First-principles data

Within DFT-r2SCAN, TiAuIn(111) surface (space group F-43m) (remark: may be polar) is found to have a surface energy σ of 1.4 J/m^2.

ThHfGe2C12 (space group P3m1) was studied in DFT-PBEsol, where its atomic volume equals 20 Å³/atom.

The (10-13) surface of BiHgSe (space group P-3m1) was studied in r2SCAN+rVV10 (remark: perhaps lowered by a distortion), where its surface energy σ equals 0.3 J/m^2.

Within DFT-r2SCAN, Ba6Mg11F34 (space group P-1) is found to have a ρ of 4.30 g/cm³, an energy relative to the most stable decomposition products of 2 meV per atom and a cohesive energy of the solid of 5.16 eV atom⁻¹.

Within r2SCAN with the gap of HSE06, with independent particles, Bi2MoO6 (space group Pca2_1) is found to have a largest principal refractive index at 633 nm of 2.52.

SmNiB4(111) surface (space group Cmmm) (without spin polarization) was studied in DFT-r2SCAN, where its E_vac − E_F equals 3.9 eV.

Cs2CdGeSe4 (space group C2/c) was studied in r2SCAN+rVV10, where its B_0 equals 23 GPa.

Within DFT-r2SCAN, CaPtSn (space group F-43m) is found to have an enthalpy of formation of -0.8 eV atom⁻¹.

Within DFT-r2SCAN, Au5CdSi (space group P4/mmm) is found to have a shear modulus μ of 27 GPa and a Young's modulus (Y) of 75 GPa.

Within DFT-r2SCAN, TiMoC2(101) surface (space group C2/m) is found to have a surface energy σ of 1.5 J/m^2.

Within r2SCAN+rVV10, KCu3O2 (space group P-3m1) is found to have an enthalpy of formation of -0.8 eV atom⁻¹.

Be4Si11H21 (space group P-1) was studied in DFT-r2SCAN, where its enthalpy of formation equals 0.0 eV atom⁻¹.

TlScO3 (space group R3c) was studied in DFT-r2SCAN, where its theoretical energy gap equals 1.6 eV.

Cs3In10Sb7 (space group Cc) (temperature: 300) was studied in Boltzmann equation in r2SCAN+rVV10, where its average frequency-normalised phonon broadening at 300 K from r2SCAN including dispersion interactions equals 6.2 % and its proportion of κ_lat due to interband phonon tunnelling at 300 K (r2SCAN with vdW interactions) equals 36 %.

Within DFT-r2SCAN, Bi3V3O11 (space group R-3) is found to have an enthalpy of formation of -2.0 eV atom⁻¹.

Ge3SiO4Se4 (space group P-4) was studied in r2SCAN with the gap of HSE06, with independent particles, where its k_film(193 nm) equals 1.38 and its optical constant n of the film at a wavelength of 193 nm equals 2.38.